Formula & Space group & Case & Functional & Result \\
\hline
zinc-blende GaAs & F-43m & Be on Ga's site next to Te on As's site, charge 0 & r²SCAN & Bader charge of As (mean over 3 atoms 2.9 Å from the defect's centre) -0.94 e; Bader charge of Ga (mean over 3 atoms 3.3 Å from the defect's centre) 0.65 e; Bader charge of Ga (mean over 5 atoms 4.1 Å from the defect's centre) 0.67 e; Bader charge of Ga (mean over 3 atoms 4.9 Å from the defect's centre) 0.66 e; Bader charge of As (mean over 2 atoms 5.2 Å from the defect's centre) -0.66 e \\
zinc-blende AlAs & - & Be atom occupying an Al lattice site, charge -1 & r²SCAN & Bader charge of As (mean over 4 atoms 2.3 Å from the defect's centre) -1.99 e; Bader charge of Al (mean over 3 atoms 3.9 Å from the defect's centre) 1.98 e; Bader charge of Al (mean over 9 atoms 4.0 Å from the defect's centre) 1.99 e \\
wurtzite GaN & P63mc & As on N's site next to a vacancy of Ga, charge -3, atom: As with 3 Ga at 2.32 to 2.33 Å and 3 N at 2.88 to 2.92 Å, part of the defect & r²SCAN & Bader charge of As (ground state) -0.58 e \\
CuAu-I ordered InGaAs2 & P-4m2 & S on As's site next to a vacancy of As, In and Ga in alternate (001) planes (the real alloy is mostly random), charge 0, atom: As with 2 Ga at 2.43 to 2.47 Å and 2 In at 2.62 to 2.63 Å, 4.1 Å from the defect & r²SCAN & Bader charge of As (ground state) -0.70 e; change in the Bader charge of As (from the perfect crystal) -0.01 e \\